Ru(0001) with a quarter monolayer of atomic oxygen adsorbed at hcp hollows in a (2×2) arrangement, surface Ru atom (bonded to O and 9 Ru, and to Cl of the adsorbate; 1.1 Å below the adsorbate-free surface's top heavy atom; one of 3 alike) beside reacted ClF3 (split into Cl (on Ru) and 3 × F (on Ru)), surface concentration Γ = 0.99 nm⁻²; PBEsol ΔSCF on r2SCAN+rVV10 geometries (remark: its lab check passed, but had no case like this; other products may be lower); binding energy of the Ru 3d5/2 photoemission line (zero at the Fermi level, calibrated using one measured line): 280.21 eV; EB(Ru 3d5/2) − EB(substrate Ru 3d5/2): 0.22 eV
bare (110) face of RuAl, surface Ru atom (bonded to 6 Al and 4 Ru, and to Si and Cl of the adsorbate; 0.2 Å above the adsorbate-free surface's top heavy atom) beside reacted SiHCl3 (split into Cl2Si (on Ru), H (on Ru) and Cl (on Al and Ru)), surface concentration Γ = 1.00 nm⁻²; PBEsol ΔSCF on r2SCAN+rVV10 geometries (remark: its lab check passed, but had no case like this; its calibration, in a metal, may not carry over; other products may be lower); binding energy of the Ru 3d5/2 photoemission line (zero at the Fermi level, calibrated using one measured line): 278.97 eV
amorphous SiO2 with a surface OH density of 4.1 nm⁻², Ru atom (in a molecule with no bond to the surface; bonded to 7 C) of intact adsorbed tricarbonyl(1,3-cyclohexadiene)ruthenium, surface concentration Γ = 0.69 nm⁻²; HSE06 ΔSCF on r2SCAN+rVV10 geometries (remark: its lab check passed, but had no case like this; one small patch, and a learned potential made the glass; the surface is metastable, as it has a lower form; its calibration, in a metal, may not carry over; less sure for a transition metal in a compound); Ru 3d5/2 XPS peak position on a binding-energy scale zeroed at the adsorbate-free surface's vacuum level and calibrated with one measured line: 286.97 eV
hydroxylated α-Al2O3(0001), with 15.3 bridging OH per nm², Ru atom (in C8H10O2Ru; bonded to 6 C, and to O of the surface) of the adsorbed product of the step Ru(dmbd)(CO)3 → Ru(dmbd)(CO)2* + CO (dmbd = 2,3-dimethylbutadiene), coverage 0.73 per nm²; r2SCAN ΔSCF on r2SCAN+rVV10 geometries (remark: its lab check passed, but had no case like this; its calibration, in a metal, may not carry over; the product may have lower forms; less sure for a transition metal in a compound); Ru 3d5/2 XPS peak position on a binding-energy scale zeroed at the adsorbate-free surface's vacuum level and calibrated with one measured line: 285.82 eV